Sn$_4$AtI$_7$ [#8] | r²SCAN+rVV10 | electron band mass 0.31 mₑ